ZnCo2Mn2Hf in P-4m2, 2 + 2 superlattice
functional: PBEsol+SOC
net magnetization: 0.67 μB per atom

ZnMgS2 in P3m1, 2 + 2 superlattice
functional: DFT-r2SCAN
hole effective mass (harmonic mean over directions): 0.601 m₀
G_VRH: 26.03 GPa
VRH Young's modulus: 69.23 GPa
Hill-averaged Poisson ratio: 0.330
polycrystalline longitudinal elastic wave velocity v_l: 5.820 km/s
transverse sound velocity v_t of the polycrystalline aggregate: 2.934 km/s